According to DFT (r2SCAN), Zr3Re5Os (R-3) has a density of 14.93 g/cm³, an energy above competing phases of 2 meV/atom, a cohesive energy of 7.41 eV/atom and a states at Fermi level of 0.76 per eV per atom.
At the DFT (r2SCAN) level, WAlSi(011) surface (Fdd2) shows a surface energy of 2.34 J/m2.
Experiment gives (H3O)NO3 (solid, Pna21) a density of 1.764 g/cm³ (194 K). According to r²SCAN+rVV10, (H3O)NO3 (R3) has a density of 1.92 g/cm³, an energy above competing phases of 9 meV/atom and a cohesive energy of 3.63 eV/atom.
At the r²SCAN+rVV10 level, Li4Al3Sb2Te2I3 (I-4m2) shows a volume of 30.3 Å³/atom.
At the hybrid DFT (HSE06) level, SrScAlO4 (Pnma) shows a volume of 11.3 Å³/atom.
According to hybrid DFT (HSE06), SrZr(PO4)2 (P-1) has a calculated band gap of 6.10 eV.
According to DFT (r2SCAN), Mo3Te3S (R-3) has a bulk modulus of 28 GPa.
According to RPBE, Ca4NiGe3(100) surface (C2/m) has an adsorption energy of N by RPBE of -0.69 eV.
According to hybrid DFT (HSE06), Pb15RhS32 (P1) has a net moment of 0.02 μB/atom.
At the DFT (r2SCAN) level, Nb2InC(0001) surface (R-3m) (remark: on (0001), next to In) shows a barrier to splitting gaseous H2O in r2SCAN of 0.56 eV, a barrier to splitting adsorbed H2O in r2SCAN of 0.86 eV, a transition-state energy for splitting H2O in r2SCAN of 0.56 eV and an energy of H2O's fragments side by side in r2SCAN of -0.27 eV.
At the DFT (r2SCAN) level, TiMnCoNiSb2 (R3m) shows a shear modulus of 66 GPa and a Young's modulus of 170 GPa.
At the r²SCAN+rVV10 level, Ba3CoO5(100) surface (P4/ncc) shows an ionization energy of 3.45 eV.
According to DFT (r2SCAN), MoP2S(103) surface (P-1) has a work function of 5.07 eV.
At the hybrid DFT (HSE06) level, La24V7O45(BO3) (Pm) shows a volume of 15.9 Å³/atom.
According to DD-RSH-CAM, Al2Si2O7 (C2/m) has a calculated band gap of 9.52 eV.
According to the study of a defect (r²SCAN, against HSE06's band edges), V(S) in Be4Al6O12S (I-43m) has a defect's formation energy in mid-gap, under the growth that favours it of 0.19 eV.